- cadmium tin phosphide CdSnP2 (Pna2_1): HSE06 calculated smallest direct gap 1.26 eV [observed: CdSnP2 (I-42d): band gap = 1.23 eV (77 K, direct, A transition, photoluminescence)]
- sodium magnesium phosphide NaMgP (Pnma): HSE06 calculated smallest direct gap 2.54 eV
- SbI3Cl8 (P-1): HSE06 calculated smallest direct gap 2.21 eV
- lead tantalum oxide Pb5Ta4O15 (R-3m): HSE06 calculated smallest direct gap 3.46 eV, bandgap calculated with spin–orbit coupling (SOC) 3.28 eV, density 9.82 g/cm3, decomposition energy ΔEd (compound minus competing phases) 107 meV atom⁻¹
- Na2LiI3Br2 (C2/m): r²SCAN+rVV10 calculated smallest direct gap 2.26 eV
- neodymium zirconium oxide Nd2Zr2O7 (Fd-3m): r2SCAN (remark: 4f levels left out) calculated smallest direct gap 4.12 eV
- LiAsTe2 (R-3m): HSE06 calculated smallest direct gap 1.63 eV
- BeGeAs2 (I-42d): HSE06 calculated smallest direct gap 1.69 eV, density 4.87 g/cm3, decomposition energy ΔEd (compound minus competing phases) -63 meV atom⁻¹
- cesium lithium chloride CsLi4Cl5 (Pmc2_1): HSE06 calculated smallest direct gap 6.75 eV
- Sc3Al2C2O2N (R-3m): r2SCAN calculated smallest direct gap 1.54 eV
- HgIF (R3m): HSE06 calculated smallest direct gap 3.16 eV
- RbOH (Cmc2_1): HSE06 calculated smallest direct gap 5.46 eV
- Ba2AsBr (R-3m): HSE06 calculated smallest direct gap 1.78 eV
- Ruddlesden-Popper Ba2PbO4 (I4/mmm): HSE06 calculated smallest direct gap 3.28 eV, density 7.37 g/cm3 [observed: density = 7.34 g/cm³ (tetragonal)]
- AgBiTi2O6 (Cm): HSE06 calculated smallest direct gap 3.50 eV
- CuInGe2P4 (I-42m): HSE06 calculated smallest direct gap 0.53 eV
- Li5Nb5W3O24 (R3): HSE06 calculated smallest direct gap 4.57 eV, bandgap calculated with spin–orbit coupling (SOC) 4.42 eV
- TlC2O2 (Fmmm): HSE06 calculated smallest direct gap 3.32 eV
- Cu4SBr2 (P21): HSE06 calculated smallest direct gap 2.09 eV
- K2AgPBr6 (R-3): HSE06 calculated smallest direct gap 2.48 eV
- lead tin chloride PbSn2Cl6 (Pnma): HSE06 calculated smallest direct gap 4.22 eV
- sodium lead oxide Na2Pb2O3 (I2_13): HSE06 calculated smallest direct gap 1.93 eV
- cesium bismuth fluoride Cs3BiF6 (Fm-3m): r²SCAN+rVV10 calculated smallest direct gap 5.16 eV
- NaGeP (R3m): PBE calculated smallest direct gap 1.25 eV